an interstitial Mo atom in porous organosilicate glass (SiCOH) with two methyls per three Si atoms (electron chemical potential at midgap) was studied in r2SCAN+rVV10 on r2SCAN geometries (remark: not checked against measurements; the glass is a bond-switching model; a higher charge may be more stable), where its stable charge state q equals 1 e.
interstitially incorporated K in amorphous TiO2 (electron chemical potential at midgap) was studied in DD-PBE0 on r2SCAN geometries (remark: not checked against measurements; a learned potential made the glass), where its stable charge state q equals 1 e.
Hydrogen interstitial at the 30° Shockley partial in Ge (space group Fd-3m) (Burgers vector 1/6⟨112⟩, line along ⟨110⟩, glide plane (111), core structure: glide set, with its core atoms paired along the line, one defect per 16.1 Å of line) was studied in HSE06 on r2SCAN geometries (remark: not checked against measurements; an electronic state is unsure), where its stable q (core site, EF − EV = Eg/2) equals -1 e, its most stable charge state in the bulk with the Fermi level at mid-gap equals 1 e, its +1/-1 charge-state transition energy at the dislocation core, referenced to the bulk valence band edge equals 0.35 eV and its bulk defect level (+1/-1) above Ev equals 0.47 eV.
Within r2SCAN+rVV10 on r2SCAN geometries, an interstitial Ir atom in amorphous hydrogenated silicon carbonitride, a-SiCN:H, containing 39 at.% H (electron chemical potential at midgap) (remark: not checked against measurements; the glass is a bond-switching model) is found to have a stable charge state q of 0.00 e.
amorphous silicon oxycarbide with 9% C and without H, containing one interstitial Ru atom (electron chemical potential at midgap) was studied in r2SCAN+rVV10 on r2SCAN geometries (remark: not checked against measurements; the glass is a bond-switching model), where its stable charge state q equals 0.00 e.
Mg interstitial in amorphous SiBCN with an H content of 8% (electron chemical potential at midgap) was studied in r2SCAN meta-GGA (remark: not checked against measurements; the glass is a bond-switching model; no lower charge was tried; the guest binds to a flaw of the glass in some cells), where its stable charge state q equals 0.00 e.
F_i at the interstitial-type Frank partial in Si (space group Fd-3m) (Burgers vector 1/3⟨111⟩, line along ⟨110⟩, fault plane (111), core structure: 5/7 ring, with every atom fourfold, one defect per 15.4 Å of line) was studied in HSE06 on r2SCAN geometries (remark: not checked against measurements), where its stable q (core site, EF − EV = Eg/2) equals 1 e, its most stable charge state in the bulk with the Fermi level at mid-gap equals 1 e and its bulk defect level (+1/-1) above Ev equals 0.83 eV.
Within DD-PBE0 on r2SCAN geometries, K interstitial in amorphous SiBCN with an H content of 8% (electron chemical potential at midgap) (remark: not checked against measurements; the glass is a bond-switching model; the guest binds to a flaw of the glass in some cells) is found to have a stable charge state q of 1 e.
one Co atom incorporated in the a-SiC:H network with 42% H (electron chemical potential at midgap) was studied in DD-PBE0 on r2SCAN geometries (remark: not checked against measurements; the glass is a bond-switching model), where its stable charge state q equals 0.00 e.
an extra Ca atom in amorphous AlN (Fermi level at mid-gap) was studied in DD-PBE0 on r2SCAN geometries (remark: not checked against measurements; a learned potential made the glass), where its stable charge state q equals 2 e.
an extra Na atom in amorphous MgSiO3 (Fermi level at mid-gap) was studied in DD-PBE0 on r2SCAN geometries (remark: not checked against measurements; a learned potential made the glass), where its stable charge state q equals 1 e.
Within HSE06 on r2SCAN geometries, interstitially incorporated Li in amorphous Nb2O5 (electron chemical potential at midgap) (remark: not checked against measurements; a learned potential made the glass) is found to have a stable charge state q of 1 e.